Computed values

Compound  Symmetry  Theory  Enthalpy of mixing ΔH_mix from the Immm end members Cs3ClBr2 and Rb3ClBr2 [meV/atom]
monoclinic Cs3Rb3Cl2Br4  C2  vdW-DF2  4.984